{"compound": "trigonal copper aluminum sulfide", "space_group": "P3m1", "method": "DFT-r2SCAN", "shear modulus [GPa]": 39.2, "modulus of elasticity [GPa]": 104}
{"compound": "hexagonal Zn2FeScO5", "space_group": "P63/mmc", "method": "r2SCAN+U", "net magnetization [μB per atom]": 0.0}
{"compound": "CrO2", "space_group": "I-42d", "method": "a test of r2SCAN's magnetic order (no splitting calculated)", "mean AM spin splitting at the HSE06 level [eV]": 0.000}
{"compound": "rhombohedral Mn6RuOs", "space_group": "R-3m", "method": "DFT-r2SCAN", "maximum atomic magnetic moment μ_max [μB]": 3.73, "Js [T]": 0.85, "magnitude of the spin polarization at the Fermi level [%]": 14}
{"compound": "LiTl2TaTe4", "space_group": "I-42m", "method": "r2SCAN+rVV10", "shear modulus [GPa]": 11.7, "modulus of elasticity [GPa]": 30}
{"compound": "hexagonal RbCdSb", "space_group": "P63/mmc", "method": "DFT-HSE06", "calculated smallest direct band-gap energy Eg,dir [eV]": 0.75}
{"compound": "orthorhombic GdNbN2S", "space_group": "Cmcm", "method": "DFT-PBE", "enthalpy of formation [eV per atom]": -1.4}
{"compound": "trigonal Cu11O6", "space_group": "P-3m1", "method": "DFT-r2SCAN", "enthalpy of formation [eV per atom]": -0.5}
{"compound": "Co2FeO4", "space_group": "Fd-3m", "method": "DFT-r2SCAN", "atomic volume [Å³ per atom]": 10}
{"compound": "monoclinic Ba3ClF5", "space_group": "P21/m", "method": "DFT-PBE", "net magnetization [μB per atom]": 0.0}
{"compound": "orthorhombic CsCdAuS2", "space_group": "Cmme", "method": "DFT-HSE06", "calculated bandgap [eV]": 3.1, "measured": "CsCdAuS2 (phase not stated): band gap = 3.0 eV"}
{"compound": "SrReO3", "space_group": "Pnma", "method": "DFT-r2SCAN", "atomic volume [Å³ per atom]": 13}